formula & space group & case & method & remark & result \\
\hline
FeCo$_{5}$Ga$_{6}$ & Immm & (001) slab, film 18.1 angstroms in thickness & HISS & doubtful: it includes the strain energy of another functional's geometry & surface energy 2.1 J/m2 \\
ZrNb3N4 & P-6m2 & F substituting for N (next to 6 Nb), 1 in 16 & r²SCAN & - & substitution energy 1.5 eV \\
Cd$_{2}$GeAs$_{4}$ & Pnma & point defect In$_{\mathrm{Cd}}$, 1 in every 8 substituted & r²SCAN & doubtful & substitution energy 0.5 eV \\
ZnCd$_{4}$S$_{3}$Se$_{2}$ & Immm & - & MACE-MPA-0 (machine-learned potential) & - & volume 21 Å³/atom \\
Sc$_{2}$CoGa & Fm$\bar{3}$m & (110) slab, film 4.5 angstroms in thickness & SOGGA & not the ground state & density of states within about 0.2 eV of the Fermi level 0.908 states/eV per atom; largest spin moment on one atom 0.000 μB \\
MgPt$_{5}$Ga & P4/mmm & point defect As$_{\mathrm{Ga}}$, 1 in every 4 substituted & r2SCAN+SOC & - & substitution energy 0.0 eV \\
MnTiVSe$_{4}$ & P1 & point defect Sn$_{\mathrm{Ti}}$, 1 in every 4 substituted & GGA-PBEsol & doubtful: it relaxed to a cell whose proportions differ from the given one's by over 8% & substitution energy 3.1 eV \\
Hf$_{2}$TiGeO$_{8}$ & P2/m & neutral point defect F$_{\mathrm{i}}$, 24-atom simulation cell & AM05 & - & net spin moment of the cell 1 μB; largest spin moment on one atom 0.286 μB \\
ZrNbTe$_{4}$ & C2/m & neutral point defect Zr$_{\mathrm{Nb}}$, 36-atom simulation cell & r2SCAN+D3(BJ) & - & density of states within about 0.4 eV of the Fermi level 0.491 states/eV per atom \\
Ru$_{5}$Rh & Cm & (010) slab, film 4.0 angstroms in thickness & PET-OMat-S (machine-learned potential) & - & surface energy 3.0 J/m2 \\
Fe$_{3}$Al$_{2}$Si$_{3}$ & P$\bar{1}$ & - & DFT-LDA & doubtful: it includes the strain energy of another functional's geometry & formation energy -0.6 eV/atom \\
Sc5AlN6 & Pmmm & - & HSE & - & calculated widest gap near the Fermi level 1.168 eV; calculated gap between filled and empty levels 1.168 eV \\
FrLuS$_{2}$ & P6$_{3}$/mmc & point defect Gd$_{\mathrm{Lu}}$, 1 in every 8 substituted & PBEsol+SOC & - & net spin moment of the cell 6.973 μB; largest spin moment on one atom 6.725 μB; largest orbital moment on one atom, in size 0.035 μB \\
NiCu7Zn4 & P-1 & neutral Cu vacancy (next to 6 Cu and 6 Zn), 24-atom cell & HSE & - & density of states within about 0.4 eV of the Fermi level 0.248 states/eV per atom \\
SnSTe & R3m & neutral point defect Vac$_{\mathrm{S}}$ (site 2 of 2), 24-atom simulation cell & r²SCAN & - & mean outward shift of the defect site's first shell of neighbours 0.076 Å; largest shift of a host atom 0.697 Å \\
TaCrB$_{4}$ & P6/mmm & point defect Ti$_{\mathrm{Cr}}$, 1 in every 4 substituted & r²SCAN & - & density of states within about 0.4 eV of the Fermi level 0.245 states/eV per atom; spin polarisation near the Fermi level 13.24 %; net spin moment of the cell 7.106 μB; largest spin moment on one atom 2.411 μB \\
ScAsS & P4/nmm & (100) slab, film 7.3 angstroms in thickness & DFT-LDA & - & electron affinity 4.7 eV \\
Co$_{2}$Pd$_{2}$Ni$_{3}$ & R3m & (11$\bar{2}$0) slab, film 3.9 angstroms in thickness & r²SCAN & - & work function 4.5 eV \\
TiVO$_{3}$ & P2$_{1}$/m & (100) slab, film 9.1 angstroms in thickness & GGA-PBEsol & doubtful & surface energy 1.6 J/m2 \\
Sr2Ag & Pnma & - & GGA-PBEsol & - & calculated band gap 0.0 eV \\
BeCu2SiTe4 & I-42m & Zn substituting for Cu, 1 in 8 & r²SCAN & - & substitution energy 0.2 eV \\
LaMnAl$_{3}$ & Pm$\bar{3}$m & - & AM05 & - & density of states within about 0.4 eV of the Fermi level 0.384 states/eV per atom \\
GaAl$_{2}$As$_{2}$Sb & Imm2 & - & GGA-PBEsol & - & calculated smallest direct gap 1.036 eV \\
K$_{2}$CuIrH$_{6}$ & P$\bar{3}$m1 & - & vdW-DF3-opt1 & - & calculated band gap 1.8 eV \\
V$_{5}$Cr$_{4}$ & I4/mmm & - & MACE-MPA-0 (machine-learned potential) & - & shear modulus (Hill average) 82.79 GPa; Young's modulus (Hill average) 223.2 GPa; elastic constant C11 417.7 GPa; elastic constant C12 156.8 GPa; elastic constant C13 156.5 GPa; elastic constant C33 428.2 GPa \\
Hf3Zr2CN4 & I4/mmm & - & PET-OMAD-S (machine-learned potential) & without LO-TO splitting & highest zone-center phonon 589 cm-1 \\
IrSbS & Pca21 & (010) surface, 12.0 Å film & HSE & - & calculated band gap 0.8 eV \\
RbInP & C2/m & (010) slab, film 8.3 angstroms in thickness & HSE & - & electron affinity 1.7 eV \\
CaRhAsF & P4/nmm & - & r2SCAN+D3(BJ) & - & calculated band gap 0.0 eV \\
Ta4Ga2N & Pbam & (010) surface, 14.7 Å film & HSE & - & density of states within about 0.2 eV of the Fermi level 0.360 states/eV per atom \\
Mg$_{2}$ZnBN$_{3}$ & P6$_{3}$/mmc & - & MACE-MPA-0 (machine-learned potential) & - & elastic constant C44 35.36 GPa; Poisson's ratio (Hill average) 0.307 \\
MoSn3S4Te4 & Cm & Se substituting for Te (4-fold site), 1 in 8 & rMS-RPBEl & doubtful: the cells may differ in a second way, such as a distortion that only some of them made, so their differences needn't come from the stated change & density of states within about 0.4 eV of the Fermi level 0.392 states/eV per atom \\